| crystal | symmetry | system | method | remark | electron band mass [m_e] |
|---|---|---|---|---|---|
| Sb<sub>2</sub>Ti<sub>2</sub>O<sub>7</sub> | No. 227 | constrained to the Sb<sub>2</sub>Sn<sub>2</sub>O<sub>7</sub> lattice | GGA-PBEsol | - | 0.68 |
| ordered In<sub>0.5</sub>Ga<sub>0.5</sub>N | No. 8 | +3.6% shear, axes [100] and [010] | GGA-PBEsol | - | 0.06 |
| CsLaMoO<sub>5</sub> | No. 129 | - | GGA-PBE | - | 9.18 |
| ordered Ga<sub>0.5</sub>Al<sub>0.5</sub>N | No. 156 | - | LDA | - | 0.27 |
| Pb<sub>2</sub>AlTaO<sub>6</sub> | No. 123 | - | GGA-PBEsol | doubtful | 0.42 |
| CsKHCl | No. 99 | uniaxially strained by +2.4% along [001], zero transverse strain | r²SCAN | - | 0.94 |
| TiSiC<sub>2</sub> | No. 156 | ε<sub>biax</sub> = +3% in the (0001) plane | LDA | - | 0.82 |
| ordered Sc<sub>0.8</sub>Ga<sub>0.2</sub>N | No. 166 | - | GGA-PBEsol | doubtful: the gap is so narrow that the bands may be inverted | 0.29 |
| BiSbSe<sub>3</sub> | - | 2D form | GLLB-SC | - | 0.14 |
| ordered AlP<sub>0.5</sub>As<sub>0.5</sub> | No. 160 | - | GGA-PBE | - | 0.33 |
| sulvanite-type copper tantalum selenide | - | - | GGA-PBE | - | 1.11 |
| Al<sub>3</sub>B<sub>5</sub>N<sub>8</sub> | No. 8 | -2% [100] uniaxial strain | optB88-vdW | - | 0.42 |
| zirconium orthosilicate | No. 216 | - | GGA-PBE | - | 0.66 |
| AuScSn<sub>2</sub>O<sub>6</sub> | No. 25 | at p = 5 GPa | GGA-PBE | - | 0.30 |
| ordered Mg<sub>0.25</sub>Zn<sub>0.75</sub>O | No. 156 | ε<sub>biax</sub> = -0.5% in the (11-20) plane | GGA-PBEsol | - | 0.20 |
| GaBN<sub>2</sub> | No. 187 | - | rev-vdW-DF2 | - | 0.60 |
| Zr<sub>2</sub>TiSnS<sub>8</sub> | No. 15 | - | r2SCAN+rVV10 | - | 0.28 |
| AlB<sub>5</sub>N<sub>6</sub> | No. 155 | +0.8% [11-20] uniaxial strain | PBE+D3(BJ) | doubtful | 1.02 |
| baddeleyite-type hafnia | - | ε<sub>biax</sub> = -0.5% in the (100) plane | LDA (VWN) | - | 1.45 |
| CuGaSSe | No. 9 | at p = 8 GPa | GGA-PBE | - | 0.12 |
| rhombohedral LiCuTa2O6 | No. 155 | - | GGA-PBEsol | - | 0.61 |
| aluminium phosphate | No. 186 | - | PBE+D3(BJ) | - | 0.60 |
| AlB<sub>3</sub>N<sub>4</sub> | No. 44 | at p = 3 GPa | GLLB-SC | - | 0.69 |
| ordered AgTa<sub>0.5</sub>Nb<sub>0.5</sub>O<sub>3</sub> | No. 146 | ε<sub>biax</sub> = +1% in the (0001) plane | GGA-PBEsol | - | 0.66 |
| ordered Ga<sub>0.25</sub>Sc<sub>0.75</sub>N | No. 215 | - | r²SCAN | - | 0.36 |
| CsKSnCl<sub>6</sub> | No. 216 | -0.8% [001] uniaxial strain | GGA-PBE | - | 0.60 |
| ordered Si<sub>0.5</sub>Ge<sub>0.5</sub> | No. 119 | ε<sub>biax</sub> = -1.6% in the (001) plane | GGA-PBEsol | doubtful: the gap is so narrow that the bands may be inverted | 0.26 |
| ordered Ga<sub>0.625</sub>Al<sub>0.375</sub>N | No. 8 | - | GLLB-SC | - | 0.24 |
| tetragonal cesium tin triiodide | - | - | GGA-PBEsol | - | 0.12 |
| SrAl<sub>2</sub>HfO<sub>6</sub> | No. 44 | - | r²SCAN | - | 1.21 |
| ordered W<sub>0.5</sub>Mo<sub>0.5</sub>O<sub>3</sub> | No. 11 | - | rev-vdW-DF2 | - | 0.51 |
| SnBeS<sub>2</sub> | No. 187 | - | rVV10 | - | 0.99 |